First-principles data

[HSE06 on r2SCAN geometries] low-density amorphous InGaZnO4 (5.53 g/cm³), In atom (bonded to 5 O; 3.46 Å from the defect) at an O vacancy holding one H (charge -1; as H on metal; the missing O was bonded to 1 In and 2 Ga; nearest metals Ga at 1.6 Å, In at 2.1 Å, Ga at 2.5 Å, Zn at 3.4 Å and In at 3.5 Å) (remark: such values missed their lab check, which had only other elements; a learned potential made the glass; metals trap two of the electrons, and in HSE06 such forms are almost never as stable as charge +1; includes a lasting rearrangement of the glass): quadrupole coupling C_Q of ¹¹⁵In = 295 MHz